First-principles data

[r2SCAN+rVV10] Pd3Bi2Se2 [C2/m, monoclinic]: magnetic moment = 0.00 Bohr magnetons per atom
[r²SCAN] DySbO4 [P-1, triclinic] (remark: 4f moments left out): magnetic moment = 0.00 Bohr magnetons per atom
[r2SCAN+U] CuMn2(PO4)2 [P-1, triclinic]: magnetic moment = 0.69 Bohr magnetons per atom
[r²SCAN] DyNiZn [P-62m, hexagonal] (remark: 4f moments left out): magnetic moment = 0.00 Bohr magnetons per atom
[r²SCAN] CoOsS4 [P21/c, monoclinic]: magnetic moment = 0.17 Bohr magnetons per atom
[r2SCANh] Hf2TiO6 [P42/mnm, tetragonal]: magnetic moment = 0.00 Bohr magnetons per atom
[r²SCAN] PbNb8O14 [Pbam, orthorhombic]: magnetic moment = 0.00 Bohr magnetons per atom
[r²SCAN] ThMg4Rh2 [P42/mnm, tetragonal]: magnetic moment = 0.00 Bohr magnetons per atom
[r2SCAN+rVV10] Al2Sn4O11 [P-1, triclinic]: magnetic moment = 0.00 Bohr magnetons per atom
[r²SCAN] Nb5GaB2 [I4/mcm, tetragonal]: magnetic moment = 0.00 Bohr magnetons per atom
[HSE] Ca4Ta2O9 [P21/c, monoclinic]: magnetic moment = 0.00 Bohr magnetons per atom
[r²SCAN] Sc2O2S [P63/mmc, hexagonal]: magnetic moment = 0.00 Bohr magnetons per atom
[r2SCAN+rVV10] NaCu4As2 [R-3m]: magnetic moment = 0.00 Bohr magnetons per atom
[r2SCAN+rVV10] Ag2In2TeS3 [C2, monoclinic]: magnetic moment = 0.00 Bohr magnetons per atom
[r2SCAN+rVV10] Sc6SbSe4 [Cmcm, orthorhombic]: magnetic moment = 0.04 Bohr magnetons per atom
[r2SCAN+rVV10] CaGeN2 [I-42d, tetragonal]: magnetic moment = 0.00 Bohr magnetons per atom
[r²SCAN] KMgAs [P4/nmm, tetragonal]: magnetic moment = 0.00 Bohr magnetons per atom
[r2SCAN+rVV10] Ba3Bi2O6 [I4/mmm]: magnetic moment = 0.00 Bohr magnetons per atom
[r2SCAN+rVV10] Hf2Te3S3 [Pm, monoclinic]: magnetic moment = 0.00 Bohr magnetons per atom
[r²SCAN] La4ON2 [I4/mmm, tetragonal]: magnetic moment = 0.00 Bohr magnetons per atom
[r²SCAN] Pt2AgCd4 [R-3m]: magnetic moment = 0.00 Bohr magnetons per atom
[HSE] Ca2In2O5 [Pnma, orthorhombic]: magnetic moment = 0.00 Bohr magnetons per atom
[r2SCAN+rVV10] Mo3Te3Br [R-3, rhombohedral]: magnetic moment = 0.00 Bohr magnetons per atom
[r2SCAN+rVV10] DyCuOSe [P4/nmm, tetragonal] (remark: 4f moments left out): magnetic moment = 0.00 Bohr magnetons per atom